Simulation summary

ordered GaP$_{0.2}$Sb$_{0.8}$ [R3m], Ge dopant on a Ga site ($\mathrm{Ge_{Ga}}$) (site 3 of 5), 20% Ge
functional: PBE
cell length a: 4.329 Å
lattice constant c: 53.40 Å
average nearest-neighbor distance at the 4-coordinate dopant site: 2.739 Å
relative change in volume per atom: 2.630 %